Computed values

gaseous BH2Me, name: methylborane / PBE0-D3(BJ)//ωB97X-D3(BJ) / vertical IP: 11.67 eV / adiabatic ionization potential: 10.69 eV
gaseous TaO2H, name: hydridodioxotantalum / B2GP-PLYP-D3(BJ)//ωB97X-D3(BJ) (remark: not checked against measurements; spin-contaminated) / vertical IP: 10.94 eV
gaseous Mo(NH2)4, name: tetraamidomolybdenum / CCSD(T)//ωB97X-D3(BJ) (remark: not checked against measurements) / vertical IP: 5.96 eV / adiabatic ionization potential: 5.88 eV
gaseous NbI3, name: niobium triiodide / CCSD(T)//ωB97X-D3(BJ) (remark: not checked against measurements) / vertical IP: 7.30 eV / adiabatic ionization potential: 7.33 eV / electron affinity (adiabatic): 2.52 eV